α-V2O5 (Pmmn) by DFT-r2SCAN -> density 3.39 g/cc, ΔE vs. competing phases 9 meV/atom, energy of cohesion 5.83 eV per atom [measured: density = 3.357 g/cm³, cohesive energy = 5.56 eV per atom]
ZnCo2MnO4 (Pm) by r2SCAN+U+rVV10 -> density 5.17 g/cc, ΔE vs. competing phases 34 meV/atom
NaCo2F6 (C2) by r2SCAN+U -> density 3.81 g/cc, ΔE vs. competing phases 16 meV/atom
ScMn6Ge6 (P6/mmm) by DFT-r2SCAN -> density 7.32 g/cc, ΔE vs. competing phases -6 meV/atom, energy of cohesion 3.88 eV per atom, D(E_F) 0.23 per eV per atom
CaMn(BO3)2 (R-3) by r2SCAN+U -> density 3.52 g/cc, ΔE vs. competing phases 11 meV/atom
ZrNbI5 (P-1) by r2SCAN+D4 -> density 5.62 g/cc, ΔE vs. competing phases 14 meV/atom
CaLu2O4 (R3m) by DFT-r2SCAN -> density 7.88 g/cc, ΔE vs. competing phases 166 meV/atom, energy of cohesion 6.67 eV per atom [measured: CaLu2O4 (CaFe2O4 type, Pnma): density = 8.09 g/cm³ (single crystal, X-ray diffraction)]
Rb9Rh2O9 (rubidium rhodium oxide) (C2/m, #12) by DFT-r2SCAN -> density 4.40 g/cc, ΔE vs. competing phases 44 meV/atom, energy of cohesion 3.37 eV per atom
KYTe2 (P63/mmc) by r2SCAN+rVV10 -> density 4.53 g/cc, ΔE vs. competing phases 8 meV/atom, energy of cohesion 4.23 eV per atom
cubic perovskite strontium molybdate(IV) by DFT-r2SCAN -> density 6.07 g/cc, ΔE vs. competing phases -7 meV/atom, energy of cohesion 5.83 eV per atom, D(E_F) 0.28 per eV per atom [measured: density = 6.12 g/cm³ (perovskite, from unit-cell volume)]
RbFeBr3 (I4/mcm) by DFT-r2SCAN -> density 4.36 g/cc, ΔE vs. competing phases 30 meV/atom, energy of cohesion 3.11 eV per atom
NaCaIr intermetallic (F-43m, #216) by DFT-r2SCAN -> density 5.68 g/cc, energy of cohesion 3.15 eV per atom, D(E_F) 0.065 per eV per atom
PrAlSi (praseodymium aluminum silicide) (I4_1md, #109), spin polarization neglected by DFT-PBE -> density 4.91 g/cc, D(E_F) 0.07 per eV per atom
VOF2·H2O (Cm, #8) by r2SCAN+rVV10 -> density 2.70 g/cc, ΔE vs. competing phases 41 meV/atom, energy of cohesion 4.60 eV per atom
CrVO3 (chromium vanadium oxide) (R32, #155) by r2SCAN+U -> density 5.04 g/cc, ΔE vs. competing phases 3 meV/atom
NiReF6 (nickel rhenium fluoride) (I4/m, #87) by PBE+U -> density 4.91 g/cc